compound; space group; case; method; remark; result; experiment
In₂CdPd₂(01-11); P-3m1, no. 164; -; RPBE; -; adsorption energy of H by RPBE 0.00 eV; -
AuBe5-type Ni₅U; -; -; DFT-r2SCAN; -; "largest atomic moment 0.81 μB; magnetisation 0.02 T; size of the spin polarisation at Fermi level 68 %; lead of parallel spins over the best other order 11 meV per magnetic atom"; -
Ni₆Pr₃Si₂; Im-3m, no. 229; -; DFT-PBEsol; -; "shear modulus 60 GPa; Young's modulus 153 GPa"; -
Ga₄CuCo₃; Pmmm, no. 47; -; DFT-r2SCAN; -; bulk modulus 161 GPa; -
Ca4Ag3Sn; R-3m; -; DFT-r2SCAN; -; energy of formation -0.43 eV per atom; -
AlGaSb₂(110); I-42d, no. 122; -; DFT-r2SCAN; on (110), next to Al and Sb; "barrier to splitting gaseous H2 in r2SCAN 0.921 eV; energy of H2's fragments side by side in r2SCAN -0.06 eV; transition-state energy for splitting H2 in r2SCAN 0.92 eV"; -
SnK₂Te₂; Cmc2₁, no. 36; -; r2SCAN+rVV10; -; volume 38.0 Å³ per atom; -
Ni₇Sr₉O₂₁; R-3c, no. 167; -; r2SCAN+U (on a learned potential's structures, which DFT didn't relax again where its forces were small, with any size correction from that potential's own relaxations); here with no correction for the supercell's size; migration barrier for interstitial Cu along the easiest path 0.905 eV; -
CaAl2Se4; Cccm; -; an estimate of Ce³⁺'s light (r2SCAN+U ΔSCF and a learned potential's force constants); -; "estimated Stokes shift of Ce³⁺ 0.07 eV; estimated width of each of Ce³⁺'s two emission bands at 300 K 100 meV"; -
Fe4Ni; R-3m; -; DFT-r2SCAN; -; "shear modulus 83 GPa; Young's modulus 216 GPa"; -
MoGe₂; P6₂22, no. 180; -; DFT-r2SCAN; -; energy of formation -0.05 eV per atom; -
GaNaTe₂; I4/mcm, no. 140; -; DFT-HSE06; -; net moment 0.00 μB per atom; -
Gd3InN; Pm-3m; -; r2SCAN+rVV10; -; bulk modulus 89 GPa; -
Zn3Al2Te6; R3; -; DFT-HSE06; -; calculated band gap 2.44 eV; -
LiMgCuAl; F-43m; -; DFT-r2SCAN; -; bulk modulus 64 GPa; -
AlN; -; -; DFT-HSE06; -; calculated least direct gap 5.62 eV; band gap = 6.28 eV
ScInS3; P3m1; -; DFT-HSE06; -; "calculated least direct gap 2.38 eV; calculated band gap with spin-orbit coupling 2.35 eV"; -
Cd₄SiSe₆; Cc, no. 9; -; r2SCAN+rVV10; -; energy of formation -0.68 eV per atom; -
TbRu2Ge2; I4/mmm; -; DFT-r2SCAN; -; "shear modulus 67 GPa; Young's modulus 175 GPa"; -
V₆Si₅(031); Ibam, no. 72; -; DFT-r2SCAN; -; work function 4.17 eV; -
Mg2Si; Fm-3m; (111) surface; DD-RSH-CAM, as a correction to r2SCAN+rVV10; -; "ionisation energy by DD-RSH-CAM 3.34 eV; electron affinity by DD-RSH-CAM 2.80 eV"; -
La4Sc4BO11; C2/m; -; DFT-r2SCAN; -; "largest atomic moment 1.11 μB; magnetisation 0.00 T; lead of parallel spins over the best other order -92.4 meV per magnetic atom"; -
BiSnNa₂; Pbcm, no. 57; element: Na; r2SCAN, with a core hole; -; "mean Na 1s binding energy with a core hole 1072.34 eV; range of the Na 1s binding energies over the sites 0.03 eV"; -
scheelite-type ReRbO₄; -; -; r2SCAN+rVV10; -; volume 18.1 Å³ per atom; -
InMg₂AgS₄(110); Pmn2₁, no. 31; -; DFT-r2SCAN; -; ionization potential 6.13 eV; -
SnMg₂GeN₄; Pmn2₁, no. 31; Cl interstitial; the study of a defect (r2SCAN, against HSE06's band edges); -; "defect's formation energy in mid-gap, under the growth that favours it 5.58 eV; interstitial's formation energy in mid-gap, from its element 2.99 eV"; -
In₃Te₂; R-3m, no. 166; N interstitial; r2SCAN+rVV10; -; "binding energy of one added N atom -1.22 eV; volume that one added N atom takes up 4.4 Å³; change of the cell's net moment with one N atom added 0.00 μB"; -
CaCu4Al8; I4/mmm; -; DFT-r2SCAN; -; volume 15.1 Å³ per atom; -
ZnNiLa; P-62m, no. 189; -; r2SCAN+rVV10; -; "density 7.50 g/cm³; energy above competing phases 8 meV/atom; cohesive energy 3.95 eV/atom; states at Fermi level 0.70 per eV per atom"; -
Ni₄La₂GeP₃; P4mm, no. 99; -; DFT-r2SCAN; -; energy of formation -0.98 eV per atom; -
Sn₃SrTe₄; R-3m, no. 166; -; r2SCAN+rVV10; -; bulk modulus 44 GPa; -
MgGd₂O₄; Pnma, no. 62; -; DFT-r2SCAN; -; "density 7.16 g/cm³; energy above competing phases 223 meV/atom; cohesive energy 6.30 eV/atom"; -